crystal; system; functional; remark; result
clean RuAl(110) surface; "Cl atom (in ClGe; bonded to Ge) of reacted GeCl4 (split into ClGe (on Ru) and 3 × Cl (on Al and Ru)), at a coverage of 1.00/nm²"; r2SCAN on r2SCAN+rVV10 geometries; "other products may be lower; a charge-transfer final state, so the main line may lie higher"; "Bader charge of Cl (with the core hole, counting its charge) 0.04 e; adsorbate's gain of Bader electrons with the core hole (which overstates the charge transfer) 0.86"
bare Mo(110); "Cl atom (bonded to 3 Mo of the surface; one of 3 alike) of the adsorbed product of the step TiCl2* → TiCl* + Cl* (earlier: TiCl4 dissociates at its bond to Cl, then the fragment gives Cl to the face), coverage 0.89 per nm²"; r2SCAN on r2SCAN+rVV10 geometries; the product may have lower forms; "Bader charge of Cl (ground state) -0.65 e; Bader charge of Cl (with the core hole, counting its charge) -0.12 e; adsorbate's gain of Bader electrons with the core hole (which overstates the charge transfer) 0.52; range of the initial-state Cl 2p3/2 shifts over the like atoms (highest less lowest) 0.07 eV"